Task: estimate the HISS result for an N dangling bond (backed by two Si) near the interface of SiO2 on Si3N4 (0.4 Å into the amorphous Si3N4 from interface 1) (remark: one site in one model; shallow levels aren't counted).
Answer: stable charge state at the VBM of amorphous Si₃N₄ 0.00 e and most stable charge state when EF lies at the CBM of a-Si₃N₄ -1 e